Q: What does r2SCAN give for ScCo4Ru in F-43m?
A: The theoretical band gap is 0.00 eV.

Q: What does HSE06 give for LiTaTe3O12 in P1?
A: The theoretical band gap is 3.49 eV.

Q: What does r2SCAN+rVV10 give for TeSe2 in P2?
A: The theoretical band gap is 0.49 eV.

Q: What does HSE06 give for Lu2MoO6 in I-42m?
A: The theoretical band gap is 4.86 eV.

Task: estimate the HSE06 result for Tl2RuW3O12 in C2/m.
Answer: theoretical band gap 1.33 eV

Task: estimate the r2SCAN+rVV10 result for KOsP in P4/nmm.
Answer: theoretical band gap 0.00 eV

Q: What does HSE06 give for TlAcSeS in R3m?
A: The theoretical band gap is 2.61 eV.

Task: estimate the GW (G0W0@r2SCAN) result for Ni3Sb4O6F6 in I-43m.
Answer: theoretical band gap 3.54 eV

Task: estimate the HSE06 result for Li2CdP4O12 in Pnma.
Answer: theoretical band gap 6.73 eV

Q: What does r2SCAN give for Bi2PuO4Cl in P4/mmm?
A: The theoretical band gap is 0.00 eV.

Q: What does HSE06 give for NaLiWCl6 in P-31c?
A: The theoretical band gap is 1.45 eV.

Q: What does HSE06 give for SrLaCoMnO6 in Cm?
A: The theoretical band gap is 2.33 eV.